DFT results

Formula  Space group  System  Method  Remark  Result
Ti4MnPd3  P4/mmm  -  PET-OMat-S (machine-learned potential)  -  bulk modulus 151 GPa
NiCo3Ge3Si  R3  -  DFT-PBEsol  -  energy of formation -0.37 eV/atom
AgAlO2  P63/mmc  +1.2% biaxial strain in the (11-20) plane  DFT-r2SCAN  -  median energy of the optical transitions 5.233 eV; energy relative to the unstrained cell 4.005 meV/atom; mean in-plane stress, positive in tension 5.025 GPa
Co2Ag2Ir3  Cm  +1.6% biaxial strain in the (001) plane, other dimensions held  HISS  -  net moment 0.88 μB/atom
SrBa2S3  P-3m1  -  PET-OMAD-S (machine-learned potential)  without LO-TO splitting  top optical phonon 243 cm-1
GaPt8Ge2  Immm  -  DFT-PBEsol  -  energy of formation -0.35 eV/atom
Y2ScGaN4  I-4m2  -  DFT-HSE06  -  calculated smallest direct gap 1.686 eV; median energy of the optical transitions 6.011 eV
Sr2SnGeP4  I-4  -  GW (G₀W₀@HSE06)  -  calculated smallest direct gap 2.123 eV
Sc4C2SbAs  P-6m2  +1% biaxial strain in the (11-20) plane  DFT-r2SCAN  -  volume 17.5 Å³/atom
ZnCoTa2  P4/mmm  -  DFT-PBEsol  -  volume 14.6 Å³/atom
Ca2ZnS3  P-3m1  -  DFT-r2SCAN  -  elastic Debye temperature 284.1 K
Fe6C3N2  R-3m  at 6 GPa  DFT-r2SCAN  -  volume 8.9 Å³/atom